First-principles data

DFT (PBEsol) run on C54 TiSi2 in Fddd, (001) surface, 10.6 Å film finished: specific surface energy = 2.12 J/m²
DFT (PBEsol) run on ordered PtGe0.5Si0.5 (100) in No. 51, film 9.8 angstroms in thickness finished: specific surface energy = 0.78 J/m²
BLYP run on MoGeSi (110) in No. 107, film 11.5 angstroms in thickness (remark: doubtful: it includes the strain energy of another functional's geometry) finished: specific surface energy = 1.23 J/m²
DFT (PBE) run on Mo3B2 (100) in No. 127, film 9.0 angstroms in thickness finished: specific surface energy = 3.00 J/m²
SevenNet-l3i5 (machine-learned potential) run on FeCo (11-20) in No. 187, film 6.1 angstroms in thickness finished: specific surface energy = 3.38 J/m²
r2SCAN meta-GGA run on FeB (110) in No. 141, film 6.2 angstroms in thickness (remark: doubtful: it includes the strain energy of another functional's geometry) finished: specific surface energy = 2.13 J/m²
DFT-LDA run on CaCN2 (11-20) in No. 166, film 5.6 angstroms in thickness (remark: doubtful: it includes the strain energy of another functional's geometry) finished: specific surface energy = 0.88 J/m²
SevenNet-l3i5 (machine-learned potential) run on Ta3Mo3N4 (110) in No. 99, film 6.4 angstroms in thickness finished: specific surface energy = 1.88 J/m²
r²SCAN+SOC run on Ta2C (11-20) in No. 166, film 7.7 angstroms in thickness (remark: doubtful: it includes the strain energy of another functional's geometry) finished: specific surface energy = 3.60 J/m²
r2SCAN meta-GGA run on TiCrP in P-62m, (10-10) surface, 16.6 Å film (remark: doubtful: it includes the strain energy of another functional's geometry) finished: specific surface energy = 2.66 J/m²
DFT (PBEsol) run on PtAuSn8 (100) in No. 21, film 12.9 angstroms in thickness (remark: doubtful: the cells may differ in a second way, such as a distortion that only some of them made, so their differences needn't come from the stated change) finished: specific surface energy = 0.74 J/m²
DFT (PBE) run on RhCo2 (10-10) in No. 164, film 11.3 angstroms in thickness finished: specific surface energy = 2.22 J/m²